{"formula": "Ge2P2S6", "sg": "Pc", "xc": "r2SCAN+rVV10", "stiffness matrix element C44 [GPa]": 16.0, "stiffness matrix element C55 [GPa]": 14.9, "stiffness matrix element C66 [GPa]": 11.0, "stiffness matrix element C15 [GPa]": -3.1, "stiffness matrix element C25 [GPa]": -1.3, "stiffness matrix element C35 [GPa]": -10.6}
{"formula": "Au-Al-Sn compound Au7Al2Sn2", "sg": "P-1", "xc": "r²SCAN", "Au 5d orbital occupancy per atom": 9.7, "occupied Au 5d band centre relative to EF [eV]": -4.98, "Al 3p orbital occupancy per atom": 2.4, "occupied Al 3p band centre relative to EF [eV]": -4.36, "Sn 5s orbital occupancy per atom": 1.7, "occupied Sn 5s band centre relative to EF [eV]": -6.90}
{"formula": "AgNiF3 (silver nickel fluoride)", "sg": "R-3", "xc": "r2SCAN+U", "site-averaged Ni spin moment (incl. induced contributions) [μB]": 2}
{"formula": "Ti(SO4)2·2H2O", "sg": "P21/c", "xc": "r2SCAN+rVV10", "minimum H–O interatomic distance [Å]": 1.00, "minimum S–O interatomic distance [Å]": 1.44, "minimum Ti–O interatomic distance [Å]": 1.92}
{"formula": "K3PaNb2O9 (potassium protactinium niobium oxide)", "sg": "P-3m1", "xc": "r²SCAN", "minimum Nb–O interatomic distance [Å]": 1.99, "minimum Pa–O interatomic distance [Å]": 2.17, "minimum K–O interatomic distance [Å]": 2.89}
{"formula": "Na2Al2ZrS6 (sodium aluminum zirconium sulfide)", "sg": "C2/m", "xc": "r²SCAN", "conduction-band effective mass [m_e]": 0.92}
{"formula": "baddeleyite-type niobium oxynitride", "sg": "P21/c", "xc": "r²SCAN", "⟨V_Bader⟩(Nb) [Å3]": 9.2, "⟨V_Bader⟩(O) [Å3]": 11.6, "⟨V_Bader⟩(N) [Å3]": 11.4}
{"formula": "Ti-Co-Ni compound Ti4CoNi3", "sg": "Pmma", "xc": "r²SCAN", "Ti 3d orbital occupancy per atom": 2.9, "occupied Ti 3d band centre relative to EF [eV]": -2.24, "Co 3d orbital occupancy per atom": 7.8, "occupied Co 3d band centre relative to EF [eV]": -2.68, "Ni 3d orbital occupancy per atom": 8.8, "occupied Ni 3d band centre relative to EF [eV]": -2.54}